Calculated properties

With RPBE, we obtain for HF on p(2×1)-O/Mo(110), 0.5 ML O in threefold hollows (non-dissociative adsorption, θ = 0.89 nm⁻²) (remark: not checked against measurements; at best metastable, as a reacted form is lower in r2SCAN+rVV10) an E_ads (negative for stable adsorption) of -0.16 eV. With RPA+rSE@PBEsol//r²SCAN+rVV10, we obtain for SiH4/β-Si3N4(10-10) (clean surface) (non-dissociative adsorption, θ = 0.76 nm⁻²) (remark: not checked against measurements; at best metastable, as a reacted form is lower in r2SCAN+rVV10) an E_ads (negative for stable adsorption) of -0.57 eV. With RPBE//rev-vdW-DF2, we obtain for SiH3OC(CH3)(CHC(CH3)(O))* on Si-terminated IrSi(011) (b < a < c setting) (remark: the same calculation in rev-vdW-DF2 missed its lab check; a lower, chelated state may have been missed) an adsorption energy (negative values indicate binding) of -0.04 eV and a formation energy relative to CH4(g), H2O(g), SiH4(g) and H2(g) of 6.16 eV. Calculations on AsH3 adsorbed on F-terminated Si(100)-(2×1) with one F per dimer atom (non-dissociative adsorption, θ = 0.85 nm⁻²) with RPBE-D3//r²SCAN+rVV10 (remark: not checked against measurements) yield an E_ads (negative for stable adsorption) of -0.17 eV. With RPA@PBEsol//r²SCAN+rVV10, we obtain for atomic O adsorbed on hydroxylated monoclinic ZrO2(-111), with 4.5 bridging OH per nm² (coverage 0.75 per nm²) (remark: not checked against measurements; a bond of the surface opens) an E_ads (negative for stable adsorption) of -2.27 eV. With vdW-DF2, we obtain for atomic Cl adsorbed on bare NiSi(010), in the setting Pnma, whose b is the shortest axis (adsorbate loading of 0.89 per nm²) (remark: not checked against measurements; the thin slab distorts; the surface is metastable, as it has a lower form) an E_ads (negative for stable adsorption) of -3.26 eV and an adsorption energy using one-half the total energy of free Cl2 as the zero of -2.13 eV. Calculations on Mo(N(CH3)2)4(ads) on Mo3Si(110) (Si termination) with r²SCAN+rVV10//rev-vdW-DF2 (remark: the same calculation in rev-vdW-DF2 missed its lab check; an adsorbed state has a lower form, perhaps behind a barrier) yield an adsorption energy (negative values indicate binding) of -1.39 eV and a formation energy ΔEf with respect to solid molybdenum and gaseous CH4, NH3 and H2 of 8.85 eV. Calculations on CH3 adsorbed on Si/Ti-terminated C54-TiSi2(131) (axes a < b < c) with RPBE//rev-vdW-DF2 (remark: the same calculation in rev-vdW-DF2 missed its lab check) yield an adsorption energy (negative values indicate binding) of -1.80 eV and a formation energy referenced to gas-phase CH4 and H2 of 0.57 eV. With RPBE-D3//r²SCAN+rVV10, we obtain for ZnEt2 adsorbed on fluorinated anatase TiO2(101), with 5.2 terminal F and 5.2 bridging F per nm² (non-dissociative adsorption, θ = 0.86 nm⁻²) (remark: not checked against measurements; its spin isn't that in which it was relaxed; the gap nearly closes, so it's sensitive to the cell and method) an E_ads (negative for stable adsorption) of -0.64 eV. With ωB97M-V//r²SCAN+rVV10, we obtain for HfF4 adsorbed on α-cristobalite SiO2(101) with 2.4 –OSi(CH3)3 and 2.4 –OH per nm² (non-dissociative adsorption, θ = 0.61 nm⁻²) (remark: not checked against measurements; distant slab atoms move, so it may depend on the cell's size; one of several forms of this termination) an E_ads (negative for stable adsorption) of -1.22 eV. With r²SCAN+rVV10//rev-vdW-DF2, we obtain for the CH3C(CH2)CH3 adsorbate on an ε-TaN(10-11) slab with N termination (remark: the same calculation in rev-vdW-DF2 missed its lab check) an adsorption energy (negative values indicate binding) of -2.23 eV and a formation energy referenced to gas-phase CH4 and H2 of 1.47 eV. With RPBE//rev-vdW-DF2, we obtain for CH3 adsorbed on Al/Ni-terminated NiAl(110) precovered with 8.5 CO per nm² (0.94 nm² cell) (remark: the same calculation in rev-vdW-DF2 missed its lab check on clean surfaces) an adsorption energy (negative values indicate binding) of -0.61 eV and a shift in adsorption energy vs. the clean surface (positive if weaker) of 0.51 eV. Calculations on SiMe3Cl adsorbed on fluorinated α-Al2O3(0001), with 15.3 bridging F per nm² (non-dissociative adsorption, θ = 0.73 nm⁻²) with ωB97M-V//r²SCAN+rVV10 (remark: not checked against measurements) yield an E_ads (negative for stable adsorption) of -0.36 eV. Calculations on InMe3 adsorbed on fluorinated bixbyite Y2O3(111), with 3.1 bridging F per nm² (coverage 0.52 per nm², intact) with r²SCAN+rVV10 (remark: not checked against measurements) yield an E_ads (negative for stable adsorption) of -1.78 eV. Calculations on Hf(NMe2)4 adsorbed on bare α-MoO3(010) (coverage 0.77 per nm², intact) with HSE06-D3//r²SCAN+rVV10 (remark: not checked against measurements; the program warned about an electronic state; the gap nearly closes, so it's sensitive to the cell and method) yield an E_ads (negative for stable adsorption) of -1.42 eV. With r²SCAN+rVV10//rev-vdW-DF2, we obtain for H2 adsorbed on Ru(0001) precovered with 1.3 dmpd per nm² (1.59 nm² cell, dmpd: 2,4-dimethylpentadienyl) (remark: the same calculation in rev-vdW-DF2 missed its lab check on clean surfaces) an adsorption energy (negative values indicate binding) of -0.68 eV. Calculations on Rh(acac)(cod) adsorbed on Rh(111) precovered with 10.2 Si per nm² (1.57 nm² cell, acac: acetylacetonate, cod: 1,5-cyclooctadiene) with RPBE//rev-vdW-DF2 (remark: the same calculation in rev-vdW-DF2 missed its lab check on clean surfaces; a bond is so stretched that an adsorbate may be little more than its pieces; an adsorbed state may be short-lived) yield an adsorption energy (negative values indicate binding) of -1.33 eV. Calculations on adsorption system of MoCl5 on hydroxylated HfO2(-111) (monoclinic phase), 2.3 terminal and 2.3 bridging OH nm^-2 (non-dissociative adsorption, θ = 0.76 nm⁻²) with rev-vdW-DF2//r²SCAN+rVV10 (remark: not checked against measurements; partly dissociated, with a bond stretched by over 18%; a bond of the surface opens) yield an E_ads (negative for stable adsorption) of -2.61 eV. Calculations on InEt3 adsorbed on amorphous InGaZnO4 with 6.9 OH per nm² (non-dissociative adsorption, θ = 0.86 nm⁻²) with ωB97M-V//r²SCAN+rVV10 (remark: not checked against measurements; one small patch, and a learned potential made the glass; the surface is metastable, as it has a lower form) yield an E_ads (negative for stable adsorption) of -1.55 eV. With r²SCAN+rVV10//rev-vdW-DF2, we obtain for H2 on Ir(111) with 5.8 preadsorbed I atoms per nm² (periodic surface cell of 1.03 square nanometres) (remark: the same calculation in rev-vdW-DF2 missed its lab check on clean surfaces; an adsorbed state may be short-lived; only a state on top of the layer, and a chemisorbed one may have been missed) an adsorption energy (negative values indicate binding) of -0.11 eV. With rev-vdW-DF2, we obtain for adsorbed Al(CH3)F2 on Al-terminated Al3Ta(110) (remark: this method missed its lab check) an adsorption energy (negative values indicate binding) of -2.08 eV and a formation energy ΔEf with respect to solid aluminum and gaseous CH4, HF and H2 of -4.14 eV. Calculations on imidazole adsorbed on bare β-Mo2N(001) (non-dissociative adsorption, θ = 0.69 nm⁻²) with vdW-DF2 (remark: the same calculation in r2SCAN+rVV10 missed its lab check; the surface is metastable, as it has a lower form) yield an E_ads (negative for stable adsorption) of -1.04 eV. With ωB97M-V//r²SCAN+rVV10, we obtain for MeSH adsorbed on bare monoclinic WO3(001) (non-dissociative adsorption, θ = 0.92 nm⁻²) (remark: not checked against measurements) an E_ads (negative for stable adsorption) of -1.02 eV. Calculations on atomic O adsorbed on TiN(111), with a full layer of O in the places of the next N (adsorbate loading of 1.08 per nm²) with RPA@PBEsol//r²SCAN+rVV10 (remark: not checked against measurements; an idealized termination; a bond of the surface opens) yield an E_ads (negative for stable adsorption) of -4.74 eV.